Computed values

OH-terminated amorphous SiO₂ (4.1 OH nm⁻²), reaction [C4H10O2Si]H* + HfCp(NMe2)3 → [C4H10O2Si]Hf(C5H5)(NMe2)2* + HNMe2 (HfCp(NMe2)3 = (cyclopentadienyl)tris(dimethylamido)hafnium) at a full inhibitor layer of butyltrihydroxysilane (bound by Si(nBu)(OH)3 + H* → SiC4H11O2* + H2O; 2.8 per nm²), 1.45 nm² slab cell, gas phase at 10 Pa | transition-state theory on rev-vdW-DF2//r2SCAN+rVV10 (remark: not checked against measurements; from a constrained structure, not a true saddle; one patch of a glass that a learned potential made; the slab has a lower form; the true top may be higher; with estimated vibrations) | log10 of the net turnover frequency in s⁻¹ at 150 °C, neglecting competing reactions: -4.3 | log10 of the net turnover frequency in s⁻¹ at 250 °C, neglecting competing reactions: -4.5 | log10 of the net turnover frequency in s⁻¹ at 350 °C, neglecting competing reactions: -4.6